DFT results

A (20-25)-oriented surface of Co3Ni4CuSi16 (space group R-3m) (treated as non-magnetic) was studied in r2SCAN, where its γ_surf equals 1.5 J m⁻².
H-phase Ti2AlC was studied in phonons alone in r2SCAN, at 300 K, where its electron λ_mfp (300 K, r2SCAN) equals 15.7 nm.
Ba2C6F3 (space group P-3m1) was studied in r2SCAN, for the best-conducting or the mean polarisation, where its energy ħω_pl of the lowest plasma resonance (highest-conductivity or mean polarisation) equals 2.38 eV.
Within DD-RSH-CAM with spin-orbit coupling, Bi2O3 (space group P-421c) is found to have a calculated electronic band gap of 2.9 eV. Measurements on it find a band gap of 2.58 eV (β, tetragonal).
Sc2GeSe (space group R-3m) was studied in r2SCAN, where its B0 equals 80 GPa.
PtSnS (space group R3) was studied in r2SCAN, where its volume equals 20 Å³ per atom.
Within r2SCAN, MgGaF3 (space group P4mm) is found to have a ρ_calc of 3.96 g/cm3 and a cohesive energy of 4.31 eV per atom.
ZnTiMoO6 (space group P-421m) was studied in r2SCANh, of the electrons alone, at long wavelengths, where its optical birefringence equals 0.103 and its n equals 2.414.
Zn2SnSeSCl4 (space group Pmm2) was studied in r2SCAN+rVV10, where its enthalpy of formation equals -1.1 eV per atom.
Within r2SCAN+rVV10, ZnSi2As2 (space group I41/amd) is found to have a magnetization M of 0.0 μB/atom.
SrCdSn2O6 (space group R-3) was studied in HSE06, where its calculated electronic band gap equals 3.5 eV.
Sc2NSe (space group P63/mmc) (spin-orbit: if heavy) was studied in r2SCAN, where its line resistivity at 8 nm linewidth and 300 K (square cross-section, r2SCAN with any spin-orbit coupling correction) equals 35.3 μΩ cm.
InSb3O6 (space group P21/c) was studied in r2SCAN+rVV10, where its enthalpy of formation equals -1.5 eV per atom.
Within r2SCAN, the (111) surface of LiTl2CrF6 (space group Fm-3m) is found to have an ionisation energy of 5.4 eV.
CaCuPt2O6 (space group Cmmm) was studied in r2SCAN+U, where its maximum local magnetic moment equals 0.60 μB, its magnetisation μ0M equals 0.00 T and its energy of the lowest non-ferromagnetic order relative to the ferromagnetic state equals -5 meV per magnetic atom.
Within r2SCAN+rVV10, Ba6Pt2Si (space group P-3m1) is found to have an enthalpy of formation of -0.5 eV per atom.